Simulation summary

According to RPBE ΔSCF on r2SCAN+rVV10 geometries, a surface Mo atom (bonded to 10 Mo, and to Ge of the adsorbate; 0.1 Å above the adsorbate-free surface's top heavy atom) beside reacted GeH4 (split into GeH (on Mo) and 3 × H (on Mo)) on pristine Mo(110) (surface concentration Γ = 0.89 nm⁻²) (remark: its lab check passed, but had no case like this; other products may be lower) has a core-level Mo 3d5/2 binding energy (from the Fermi level, calibrated to one measured line) of 227.74 eV and a core-level Mo 3d5/2 binding-energy shift (relative to the substrate's own line) of -0.16 eV.